Calculated properties

At the HSE level, TiIrGeSi (P4mm) shows a theoretical energy band gap of 0.0 eV.